[r²SCAN] Ca2GaAl7 in P4mm: Ga–Al nearest-neighbor distance = 2.48 Å, shortest Al–Al distance = 2.55 Å, Ca–Ga nearest-neighbor distance = 3.29 Å, Ca–Al nearest-neighbor distance = 3.30 Å
[r²SCAN] tetragonal Ni2Ge in P4/nmm, #129: Ni–Ge nearest-neighbor distance = 2.30 Å
[r2SCAN+U] triclinic Co3La2SrO9 in P1, #1: Co–O nearest-neighbor distance = 1.83 Å, La–O nearest-neighbor distance = 2.48 Å, Sr–O nearest-neighbor distance = 2.61 Å
[r²SCAN] Hf3Fe2Ni in P4/mmm: Hf–Fe nearest-neighbor distance = 2.69 Å, Hf–Ni nearest-neighbor distance = 2.75 Å